Calculated properties

r²SCAN+rVV10 predicts that the MgO(110)/Co(0001) interface (remark: this method failed a lab check: a work of adhesion's change between two substrates) has an interfacial work of separation of 1.86 J/m², an effective work of adhesion min(W_sep, 2γ_metal) of 1.86 J/m² and an equilibrium contact angle of 106 deg.
r²SCAN+rVV10 gives a Cmcm CaAg(111)/Fm-3m PbS(100) junction (remark: this method failed a lab check: work of separation) an interfacial work of separation of 1.15 J/m².
r²SCAN+rVV10 predicts that a Fd-3m Gd2Ti2O7(110)/Fm-3m PbS(110) junction has an interfacial work of separation of 0.54 J/m², a shortest interfacial contact distance of 2.38 Å and a dipole-induced potential shift at the interface of -1.45 eV.
r²SCAN+rVV10 gives a Pm-3m TiRu(110)/F-43m BP(110) junction (remark: this method failed a lab check: work of separation) an interfacial work of separation of 3.88 J/m².